PET-OMat-S (machine-learned potential) gives Ag3 Ba4 Cu3 (space group P2$_{1}$/m, #11) (2:2 superlattice) an arithmetic mean of the Voigt and Reuss shear moduli of 11.46 GPa, an E$_{Hill}$ of 29.84 GPa, a Poisson's ratio (Voigt–Reuss–Hill average) of 0.302, a longitudinal sound speed in the polycrystalline material of 2.710 km/s, a transverse acoustic velocity v$_{T}$ in polycrystalline form of 1.444 km/s and a Debye temperature from elastic constants of 151.1 K.
r2SCAN+SOC predicts that Rh1 V1 (space group Cmmm, #65) has a N(E) within ~0.4 eV of E$_{F}$ of 0.752 states/eV per atom.
GGA-PBEsol gives Al3 Cu1 Pt1 (space group P2/m, #10) (1:1 superlattice) a mean atomic volume of 15.3 A^3/atom.
optB88-vdW predicts that Al1 Nb1 Pd2 (space group P6$_{3}$/mmc, #194) has a N(E) within ~0.4 eV of E$_{F}$ of 0.652 states/eV per atom.